Computed values

the Ruddlesden-Popper phase Sr<sub>2</sub>TiO<sub>4</sub> ((001) film clamped to the lattice of SrVO3, space group I4/mmm, the ideal Ruddlesden-Popper cell's axes a ≤ b) was studied in LDA (remark: the same calculation in r2SCAN+rVV10 missed its lab check; r2SCAN+rVV10 missed a lab check of how strain shifts anatase's soft mode), where its frequency of the soft mode polarized along a equals 169 1/cm, its b-axis soft-mode frequency equals 169 1/cm, its frequency of the c-polarised soft phonon equals 222 1/cm, its soft-mode dielectric strength normalised to the sum over all polar phonons (E ∥ a) equals 0.46, its proportion of the ionic dielectric response along b arising from the soft phonon equals 0.46 and its fractional soft-mode contribution to ε<sub>ion</sub> along c equals 0.34. Within LDA, Al/F co-substituted rutile TiO<sub>2</sub> (1 Ti-site Al and 1 O-site F per 8 f.u.) ((001) film, biaxial strain ε = -2%, minimum-energy configuration among those sampled, Cm space group, ideal rutile coordinates with a ≤ b) (remark: the same calculation in r2SCAN+rVV10 missed its lab check; r2SCAN+rVV10 missed a lab check of how strain shifts anatase's soft mode; undoped rutile TiO2 comes out much too soft) is found to have a frequency of the soft mode polarized along a of 63 1/cm, a b-axis soft-mode frequency of 63 1/cm, a frequency of the c-polarised soft phonon of 126 1/cm, a soft-mode dielectric strength normalised to the sum over all polar phonons (E ∥ a) of 0.16, a proportion of the ionic dielectric response along b arising from the soft phonon of 0.16 and a fractional soft-mode contribution to ε<sub>ion</sub> along c of 0.49. Within PBEsol, Ca-doped SrTiO<sub>3</sub> perovskite (1 Ca replacing Sr per 8 f.u.) (stress-free, space group P1, pseudocubic axes a ≤ b ≤ c) (remark: the same calculation in r2SCAN+rVV10 missed its lab check; functionals disagree on whether it's polar; the cell is polar, so this may be a frozen ferroelectric's response; omits the quantum motion that keeps real SrTiO3 non-polar) is found to have a frequency of the soft mode polarized along a of 60 1/cm, a b-axis soft-mode frequency of 60 1/cm, a frequency of the c-polarised soft phonon of 38 1/cm, a soft-mode dielectric strength normalised to the sum over all polar phonons (E ∥ a) of 0.11, a proportion of the ionic dielectric response along b arising from the soft phonon of 0.16 and a fractional soft-mode contribution to ε<sub>ion</sub> along c of 0.33. Within LDA, rutile-phase TiO<sub>2</sub> (epitaxial (110) film, 0% misfit strain, P42/mnm phase, ideal rutile frame with a ≤ b) (remark: the same calculation in r2SCAN+rVV10 missed its lab check; r2SCAN+rVV10 missed a lab check of how strain shifts anatase's soft mode; undoped rutile TiO2 comes out much too soft) is found to have a frequency of the soft mode polarized along a of 129 1/cm, a b-axis soft-mode frequency of 129 1/cm, a frequency of the c-polarised soft phonon of 123 1/cm, a soft-mode dielectric strength normalised to the sum over all polar phonons (E ∥ a) of 0.49, a proportion of the ionic dielectric response along b arising from the soft phonon of 0.49 and a fractional soft-mode contribution to ε<sub>ion</sub> along c of 1. Within LDA, TiO<sub>2</sub>:Y (rutile, 2 Y_Ti + 1 V_O in 8 f.u.) ((110) film commensurately strained to a IrO<sub>2</sub> substrate, minimum-energy configuration among those examined, P1, ideal rutile axes ordered a ≤ b) (remark: the same calculation in r2SCAN+rVV10 missed its lab check; the rutile cell is partly reconstructed; functionals disagree on how polar it is; for one orientation of the dopants; the cell is polar, so this may be a frozen ferroelectric's response; r2SCAN+rVV10 missed a lab check of how strain shifts anatase's soft mode; undoped rutile TiO2 comes out much too soft) is found to have a frequency of the soft mode polarized along a of 223 1/cm, a b-axis soft-mode frequency of 236 1/cm, a frequency of the c-polarised soft phonon of 76 1/cm, a soft-mode dielectric strength normalised to the sum over all polar phonons (E ∥ a) of 0.15, a proportion of the ionic dielectric response along b arising from the soft phonon of 0.14 and a fractional soft-mode contribution to ε<sub>ion</sub> along c of 0.19. Within LDA, SrHfO<sub>3</sub> (perovskite) with vacancy concentrations of 1/8 V_Sr and 1/8 V_O per formula unit (most stable configuration found, stress-free, Pm symmetry, pseudocubic setting (a ≤ b ≤ c)) (remark: the same calculation in r2SCAN+rVV10 missed its lab check) is found to have a frequency of the soft mode polarized along a of 229 1/cm, a b-axis soft-mode frequency of 245 1/cm, a frequency of the c-polarised soft phonon of 197 1/cm, a soft-mode dielectric strength normalised to the sum over all polar phonons (E ∥ a) of 0.18, a proportion of the ionic dielectric response along b arising from the soft phonon of 0.12 and a fractional soft-mode contribution to ε<sub>ion</sub> along c of 0.11. Within PBEsol, Hf-doped CaTiO<sub>3</sub> perovskite (4 Hf replacing Ti per 8 f.u.) (one special quasirandom structure, stress-free, space group P1, pseudo-cubic axes ordered a ≤ b ≤ c) (remark: the same calculation in r2SCAN+rVV10 missed its lab check; the cell is polar, so this may be a frozen ferroelectric's response) is found to have a frequency of the soft mode polarized along a of 80 1/cm, a b-axis soft-mode frequency of 191 1/cm, a frequency of the c-polarised soft phonon of 245 1/cm, a soft-mode dielectric strength normalised to the sum over all polar phonons (E ∥ a) of 0.17, a proportion of the ionic dielectric response along b arising from the soft phonon of 0.10 and a fractional soft-mode contribution to ε<sub>ion</sub> along c of 0.07. rutile TiO2 with 1 Nd for Ti and 1 Ta for Ti in 8 formula units (lowest arrangement found, stress-free, space group P1, the ideal rutile cell's axes a ≤ b) was studied in LDA (remark: the same calculation in r2SCAN+rVV10 missed its lab check; functionals give different forms of the rutile cell; the cell is polar, so this may be a frozen ferroelectric's response; undoped rutile TiO2 comes out much too soft), where its frequency of the soft mode polarized along a equals 30 1/cm, its b-axis soft-mode frequency equals 30 1/cm, its frequency of the c-polarised soft phonon equals 30 1/cm, its soft-mode dielectric strength normalised to the sum over all polar phonons (E ∥ a) equals 0.25, its proportion of the ionic dielectric response along b arising from the soft phonon equals 0.43 and its fractional soft-mode contribution to ε<sub>ion</sub> along c equals 0.24. Within LDA, anatase TiO2 with 1 Be for Ti and 1 interstitial Be in 16 formula units (lowest arrangement found, stress-free, space group P1, the ideal anatase cell's axes a ≤ b) (remark: the same calculation in r2SCAN+rVV10 missed its lab check; the cell is polar, so this may be a frozen ferroelectric's response) is found to have a frequency of the soft mode polarized along a of 252 1/cm, a b-axis soft-mode frequency of 237 1/cm, a frequency of the c-polarised soft phonon of 347 1/cm, a soft-mode dielectric strength normalised to the sum over all polar phonons (E ∥ a) of 0.10, a proportion of the ionic dielectric response along b arising from the soft phonon of 0.33 and a fractional soft-mode contribution to ε<sub>ion</sub> along c of 0.24. Ba-doped SrTiO<sub>3</sub> perovskite (2 Ba replacing Sr per 8 f.u.) (stress-free SQS, one configuration, sp. gr. Cm, pseudocubic c ≥ b ≥ a) was studied in LDA (remark: the same calculation in r2SCAN+rVV10 missed its lab check; the cell is polar, so this may be a frozen ferroelectric's response; its symmetry isn't settled; omits the quantum motion that keeps real SrTiO3 non-polar), where its frequency of the soft mode polarized along a equals 60 1/cm, its b-axis soft-mode frequency equals 69 1/cm, its frequency of the c-polarised soft phonon equals 69 1/cm, its soft-mode dielectric strength normalised to the sum over all polar phonons (E ∥ a) equals 0.92, its proportion of the ionic dielectric response along b arising from the soft phonon equals 0.56 and its fractional soft-mode contribution to ε<sub>ion</sub> along c equals 0.56. rutile TiO<sub>2</sub> with 2 Ti replaced by Y and 1 by Mo in a supercell of 8 formula units (lowest-energy ordering found, stress-free Imm2 structure, ideal rutile setting with a ≤ b) was studied in LDA (remark: the same calculation in r2SCAN+rVV10 missed its lab check; the cell is polar, so this may be a frozen ferroelectric's response; undoped rutile TiO2 comes out much too soft), where its frequency of the soft mode polarized along a equals 168 1/cm, its b-axis soft-mode frequency equals 168 1/cm, its frequency of the c-polarised soft phonon equals 58 1/cm, its soft-mode dielectric strength normalised to the sum over all polar phonons (E ∥ a) equals 0.33, its proportion of the ionic dielectric response along b arising from the soft phonon equals 0.33 and its fractional soft-mode contribution to ε<sub>ion</sub> along c equals 0.35. Within r²SCAN+rVV10, B1 MgO with 2 substitutional Be on the Mg sublattice per 16-formula-unit supercell ((001) layer, ε<sub>biaxial</sub> = -1%, one quasi-random configuration, SG P1, pseudocubic setting with a ≤ b) (remark: this method missed its lab check; r2SCAN+rVV10 missed a lab check of how strain shifts anatase's soft mode) is found to have a frequency of the soft mode polarized along a of 474 1/cm, a b-axis soft-mode frequency of 419 1/cm, a frequency of the c-polarised soft phonon of 409 1/cm, a soft-mode dielectric strength normalised to the sum over all polar phonons (E ∥ a) of 0.12, a proportion of the ionic dielectric response along b arising from the soft phonon of 0.10 and a fractional soft-mode contribution to ε<sub>ion</sub> along c of 0.08. TiO<sub>2</sub>:Mg (rutile, 1 Mg_Ti + 1 V_O in 8 f.u.) (lowest-energy configuration in the search, zero-stress geometry, symmetry Cm, a ≤ b along the parent rutile axes) was studied in PBEsol (remark: the same calculation in r2SCAN+rVV10 missed its lab check; the cell is polar, so this may be a frozen ferroelectric's response; undoped rutile TiO2 comes out much too soft), where its frequency of the soft mode polarized along a equals 33 1/cm, its b-axis soft-mode frequency equals 33 1/cm, its frequency of the c-polarised soft phonon equals 88 1/cm, its soft-mode dielectric strength normalised to the sum over all polar phonons (E ∥ a) equals 0.21, its proportion of the ionic dielectric response along b arising from the soft phonon equals 0.21 and its fractional soft-mode contribution to ε<sub>ion</sub> along c equals 0.29. Within PBEsol, Hf-doped CaTiO<sub>3</sub> perovskite (6 Hf replacing Ti per 8 f.u.) (one special quasirandom structure, stress-free, space group P1, pseudo-cubic axes ordered a ≤ b ≤ c) (remark: the same calculation in r2SCAN+rVV10 missed its lab check; the cell is polar, so this may be a frozen ferroelectric's response) is found to have a frequency of the soft mode polarized along a of 87 1/cm, a b-axis soft-mode frequency of 180 1/cm, a frequency of the c-polarised soft phonon of 192 1/cm, a soft-mode dielectric strength normalised to the sum over all polar phonons (E ∥ a) of 0.29, a proportion of the ionic dielectric response along b arising from the soft phonon of 0.11 and a fractional soft-mode contribution to ε<sub>ion</sub> along c of 0.07. Within r²SCAN+rVV10, anatase-phase TiO<sub>2</sub> with 1 Sr substituted for Ti and 2 H inserted interstitially in a cell of 8 formula units (energetically preferred among sampled configurations, mechanically free, P2 structure, axes a ≤ b of the anatase parent cell) (remark: this method missed its lab check) is found to have a frequency of the soft mode polarized along a of 262 1/cm, a b-axis soft-mode frequency of 262 1/cm, a frequency of the c-polarised soft phonon of 258 1/cm, a soft-mode dielectric strength normalised to the sum over all polar phonons (E ∥ a) of 0.17, a proportion of the ionic dielectric response along b arising from the soft phonon of 0.17 and a fractional soft-mode contribution to ε<sub>ion</sub> along c of 0.16. Within r²SCAN+rVV10, anatase-phase TiO<sub>2</sub> with 1 Sc substituted for Ti and 1 H inserted interstitially in a cell of 16 formula units (lowest-energy config. found, stress = 0, SG Pm, ideal anatase axes a ≤ b) (remark: this method missed its lab check) is found to have a frequency of the soft mode polarized along a of 257 1/cm, a b-axis soft-mode frequency of 247 1/cm, a frequency of the c-polarised soft phonon of 322 1/cm, a soft-mode dielectric strength normalised to the sum over all polar phonons (E ∥ a) of 0.38, a proportion of the ionic dielectric response along b arising from the soft phonon of 0.42 and a fractional soft-mode contribution to ε<sub>ion</sub> along c of 0.14.